Calculated properties

Calculations on the (0001) face of ZnPtBa2 (R3m, #160) with r2SCAN+rVV10 yield a surface energy σ of 0.29 J m-2.
With HSEsol, we obtain for PbIn16Se7S16 (C2) a calculated energy gap of 1.89 eV.
With r2SCAN+D3 (on a learned potential's structures, which DFT didn't relax again where its forces were small, with any size correction from that potential's own relaxations), we obtain for VSb2I2 (P-3m1, #164) (ion: I, by: vacancy, directions: 1) an I vacancy migration barrier along the lowest-energy path of 1.25 eV.
Calculations on a neutral missing Mg atom (VMg) in Mg3Bi4Te9 (C2/m, #12) with r2SCAN+rVV10 yield a net moment change per monovacancy (ΔM_vac) of 0.00 μ_B.
Calculations on Ag3Sb (Pmmn, #59) with r²SCAN yield a bulk modulus B0 of 84 GPa.
With spin-polarised G0W0@r2SCAN (with r2SCAN+U's spin-orbit coupling added), we obtain for NiTeO3 (Pnma, #62) (start: r²SCAN) a QP gap Eg (G0W0/r2SCAN, with spin-orbit interaction) of 3.80 eV, a CBM spin splitting (G0W0+SOC, r²SCAN starting point) of 0.00 eV and a position of the lowest empty d state relative to the CBM from r²SCAN-based G₀W₀ with spin-orbit coupling of 0.00 eV.
With r²SCAN, we obtain for Pt3Ir5Mo (R-3m, #166) a heat of formation of -0.14 eV atom⁻¹.
Calculations on HgZn3O4 (P21) with r2SCAN+rVV10 yield a calculated energy gap of 0.92 eV.
Calculations on GaRa3N3 (P6_3/m, #176) with r²SCAN yield a bulk modulus B0 of 32 GPa.
Calculations on Pd8AsS7 (P1, #1) with r²SCAN yield a heat of formation of -0.40 eV atom⁻¹.
Calculations on the (01-18) face of Ga2Rh4ScLi (R-3m, #166) with r²SCAN yield a surface energy σ of 1.75 J m-2.
With r²SCAN, we obtain for Hf2SnV5S12 (P-1) a ⟨γ⟩_Wulff of 0.29 J m-2, a proportion of the equilibrium particle surface occupied by the dominant facet type of 69 %, a particle flatness (Wulff model) of 4.01, an elongation of the Wulff polyhedron of 1.04, an ECS sphericity of 0.65 and a formation energy of a 5 nm nanoparticle of -1.247 eV atom⁻¹.